DFT results

We ran DFT (LDA) on a sheet of rhombohedral ordered In0.5Ga0.5S (space group No. 160) (number of layers: 2) (remark: doubtful) and found that its electron affinity is 4.14 eV.

We ran DFT-PBE on orthorhombic ordered Hf0.75Ti0.25O2(010) (space group No. 71) (film thickness 10.1 Å) and found that its electron affinity is 4.94 eV.

We ran revPBE+D3 on rhombohedral Sr2Cl2BrI(11-20) (space group No. 160) (film thickness 9.6 Å) and found that its electron affinity is 2.20 eV.

When monoclinic Al3PAsSb(010) (space group No. 8) (film thickness 4.1 Å) is calculated with DFT (r2SCAN), the electron affinity is 3.69 eV.

We ran DFT-PBEsol on the (001) surface of rock-salt PbSe (space group Fm-3m) (9.2 Å film) and found that its electron affinity is 3.77 eV. When PbSe (Fm-3m) is measured, the electron affinity is 4.2 eV.

When a sheet of ordered SnS0.5Se1.5 is calculated with hybrid DFT (HSE06) (remark: doubtful), the electron affinity is 5.03 eV.

When a sheet of SnPtS2Se2 (space group P2/m) (2 layers) is calculated with PBE+D3(BJ), the electron affinity is 4.67 eV.

When a (11-20) film of MgSiAs2 (about 10 Å thick (on the ordered crystal's own axes), with Bi for the outermost As) is calculated with DFT (LDA), the electron affinity is 4.40 eV.

We ran DFT (r2SCAN) on a sheet of 4H-tin disulfide (number of layers: 3) and found that its electron affinity is 5.34 eV. Measurements on SnS2 (P-3m1) find an electron affinity of 4.2 eV.

We ran DFT-PBEsol on trigonal PbSnSSe(11-20) (space group No. 156) (film thickness 6.1 Å) (remark: doubtful: the cells may differ in a second way, such as a distortion that only some of them made, so their differences needn't come from the stated change) and found that its electron affinity is 4.15 eV.

When the (10-10) surface of KAgBr2 (space group P-3m1) (3.7 Å film) is calculated with DFT (r2SCAN), the electron affinity is 2.70 eV.

We ran DFT-PBEsol on a sheet of alpha-SnO (space group P4/nmm) (3 layers) and found that its electron affinity is 3.91 eV. When SnO (P4/nmm) is measured, the electron affinity is 3.8 eV (printed film about 4 nm thick, UPS).

When a (100) slab of tetragonal NaAlGe (sodium aluminum germanide) (space group No. 129) (film thickness 4.2 Å) is calculated with DFT-PBEsol, the electron affinity is 3.03 eV.

When the (11-20) surface of CuPt-ordered GaAlAs2 (space group R3m) (8.0 Å film) is calculated with MS2, the electron affinity is 4.16 eV.

We ran hybrid DFT (HSE06) on the (10-10) surface of wurtzite InP (space group P63mc) (3.6 Å film) and found that its electron affinity is 3.15 eV. In the lab, InP (cubic, F-43m) shows an electron affinity of 4.38 eV.

When a sheet of monoclinic PtSnS3Se (space group No. 6) (number of layers: 1) is calculated with DFT (LDA) (remark: doubtful), the electron affinity is 5.22 eV.

When a sheet of Hf2TiS3Se3 (space group Cm) (1 layer) is calculated with HSEsol, the electron affinity is 5.19 eV.

When rhombohedral ordered InP0.5As0.5(11-20) (space group No. 160) (film thickness 8.5 Å) is calculated with PBEsol+D3, the electron affinity is 3.89 eV.

When tetragonal HgAg2SiTe4(100) (space group No. 121) (film thickness 15.7 Å) is calculated with DFT-PBEsol, the electron affinity is 4.71 eV.

When tetragonal TlCsClBr(110) (space group No. 99) (film thickness 6.9 Å) is calculated with DFT-PBE, the electron affinity is 1.60 eV.

We ran PBE+D3 on a sheet of monoclinic BiSbTe3 (space group No. 10) (number of layers: 2) and found that its electron affinity is 4.40 eV.

When a (0001) film of SiO2 (about 7 Å thick) is calculated with HSE06@PBE, the electron affinity is 4.36 eV.

When orthorhombic GeSc2SeTe3(100) (space group No. 44) (film thickness 5.8 Å) is calculated with DFT (LDA), the electron affinity is 4.39 eV.

When ST12 germanium(001) (H-terminated 10.7 Å slab) is calculated with hybrid DFT (HSE06), the electron affinity is 3.69 eV.